DFT (r2SCAN) predicts that the (041) face of Ba2Sr3NiCu4 (space group Cmcm) has a work function of 2.4 eV.
In experiments on LaNiO3 (rhombohedral, R-3c), the density is 7.219 g/cm³. hybrid DFT (HSE06) gives LaNiO3 (space group R-3) a computed least direct gap of 2.26 eV, a density of 7.24 g/cm³ and an energy above competing phases of 18 meV/atom.
DFT (r2SCAN) predicts that Na2TlVO4 (space group I-42m) has a magnetic moment of 0.0 μB/atom.
r2SCAN+rVV10 gives ordered BeSn0.5Si0.5P2 (space group I-4) a shear modulus of 63 GPa and a Young's modulus of 154 GPa.
r2SCAN+rVV10 predicts that ErNb4Se8 (space group P6_3/mmc) (remark: 4f moments left out) has a largest atomic moment of 0.20 μB, a magnetisation of 0.00 T, a size of the spin polarisation at Fermi level of 0.00 % and a lead of parallel spins over the best other order of -3 meV per magnetic atom.
PBE0 gives δ-LiV2O5 a computed least direct gap of 3.14 eV, a density of 3.12 g/cm³ and an energy above competing phases of 43 meV/atom.
DFT (r2SCAN) predicts that SrPd3O4 (space group Pm-3n) has a shear modulus of 71 GPa and a Young's modulus of 186 GPa.
the study of adsorption in HSE06+D4 (starting from r2SCAN+rVV10's structures) predicts that the (001) face of La2Se3 (space group I-42d) (slab: large) has an adsorption energy of CO by HSE06+D4 of -0.53 eV.
DFT (r2SCAN) predicts that CuTaF6 (space group R-3) has a formation energy of -2.9 eV/atom.
DFT (r2SCAN) gives Lu2FeCo5B2 (space group P4/mbm) a volume of 12 Å³/atom.
In the lab, Ga2O3 (β, C2/m) shows an electronic permittivity of 3.57. DFT (r2SCAN) predicts that Ga2O3 (space group R-3m) has an electronic permittivity by r2SCAN of 3.79.
r2SCAN+rVV10 predicts that Hg2OCl (space group P2/c) has a formation energy of -0.5 eV/atom.
DFT (r2SCAN) gives Mn4GeBi (space group P4/nmm) a volume of 18 Å³/atom.
r2SCAN+rVV10 predicts that the (310) face of ordered In0.5Al0.5Se (space group I4/mcm) has a surface energy of 0.4 J/m2.
DFT (r2SCAN) predicts that Sm3Si2B12 (space group Cmmm) has a shear modulus of 100 GPa and a Young's modulus of 249 GPa.
DFT (r2SCAN) predicts that the (10-10) surface of Ba6Sc2Al3IrO15 (space group P-6m2) (another cut) (remark: may be polar) has a surface energy of 1.7 J/m2.